Ni4Ta3 (I4/mmm, No. 139), +2% axial strain along [100] at fixed cross-section | GGA-PBEsol | calculated electronic band gap 0.0 eV